Simulation summary

the reaction Co(tmeda)Cl2* → Co(CH3N(CH3)CH2CHN(CH3)CH3)Cl2* + H* on Si-terminated CoSi2(111) precovered with 8.1 H per nm² (1.49 nm² cell, tmeda: tetramethylethylenediamine) was studied in r²SCAN+rVV10//rev-vdW-DF2 (remark: the same calculation in rev-vdW-DF2 missed its lab check on clean surfaces' barriers; an adsorbed state may be short-lived; it may split as it lands; the layer has a lower arrangement that the search missed; the barrier may be too low, as DFT didn't follow the whole path), where its activation barrier from the adsorbed reactant equals 2.07 eV. initially clean Nb(110) after adsorption of 13.0 F atoms per nm² (lateral cell area of 0.92 nm²) was studied in r²SCAN+rVV10 (remark: from a provisional projection), where its mean ICOHP of the intact back bonds to Nb before the modification (surface Nb bonded to 3 F of the added atoms) equals -2.13 eV and its mean ICOHP of the intact back bonds to Nb after the modification (surface Nb bonded to 3 F of the added atoms) equals -1.80 eV. The band of the Si-C stretch of CH3 bonded to Si (one mode per cell) at the reacting site after the step SiH3CH3(g) → SiH2CH3* + H* (at the two atoms of one dimer (bare Si and bare Si)) on bare silicon (001) surface with a 2×1 reconstruction (lateral cell size 2.4 nm²) was studied in rev-vdW-DF2 (remark: the product may have lower forms), where its mean length of the stretching bonds equals 1.882 Å. the reaction MoO2(acac)2* → MoO(acac)2* + O* on Mo(110) precovered with 4.6 O per nm² (1.75 nm² cell, acac: acetylacetonate) was studied in rev-vdW-DF2 (remark: the barrier may be too high, as the path starts above the reactants' lowest state; the saddle has no imaginary mode on a rigid slab), where its Mo-O distance in the transition state (breaking bond) equals 2.89 Å, its net Bader charge on the adsorbate in the transition state equals -2.53 e and its zero-point correction to the forward barrier equals -0.02 eV. Within r²SCAN on HSE06 geometries, the Va$_{Sn}$-Sb$_{Sn}$ complex in rutile SnO$_{2}$ [No. 136] (charge -2, spin 1/2, about C1 symmetry, nucleus: Sb with 6 O at 1.88 to 2.07 Å, part of the defect, 5.11 Å from the atom with the most spin) (remark: not fully relaxed; the sign means little, as η is near 1) is found to have a quadrupole coupling eQVzz/h of ¹²¹Sb of -125 MHz. A C atom (in C2H5Zn; bonded to 2 H, C and Zn) of the adsorbed product of the step O-H* + ZnEt2 → O-ZnEt* + C2H6 on chlorinated α-Al$_{2}$O$_{3}$(0001), with 5.1 terminal Cl and 5.1 bridging OH per nm² (surface coverage 0.73 nm⁻²) was studied in r²SCAN ΔSCF on r²SCAN+rVV10 geometries (remark: not checked against measurements; the product may have lower forms), where its core-level C 1s binding-energy shift (relative to C bonded to 2 H, C and Zn in gaseous ZnEt2) equals 0.13 eV, its initial-state part of the C 1s shift (relative to C bonded to 2 H, C and Zn in gaseous ZnEt2) equals 1.37 eV and its final-state (screening) part of the C 1s shift (relative to C bonded to 2 H, C and Zn in gaseous ZnEt2) equals -1.24 eV. Interstitial K in wurtzite BeO [P63mc] was studied in r²SCAN with HSE06 band edges (remark: a lower state may be missing; the carriers may be the host's own; such peaks were too low in GaN), where its emission peak if radiative (hole capture at charge 0) equals 4.84 eV. Within LAK on r²SCAN geometries, a Zn atom (neighbours O at 1.90 and 1.92 Å; H at 1.60 Å; nearest metal Zn at 2.98 Å; 1.6 Å from the defect) at an O vacancy with one H 3.0 Å away (charge -1; as H on metal; the missing O was bonded to 1 In and 2 Zn; the metals nearest to the vacant site are In at 1.5 Å, Zn at 1.7 Å, Zn at 2.6 Å, Ga at 3.1 Å and Zn at 3.1 Å) in amorphous InGaZnO_x (In/Ga/Zn molar ratio 1/1/4) (remark: such values missed their lab check; a learned potential made the glass; metals trap two of the electrons, and in HSE06 such forms are almost never as stable as charge +1) is found to have a quadrupole coupling C_Q of ⁶⁷Zn of 51.0 MHz and a field-gradient asymmetry η of 0.20.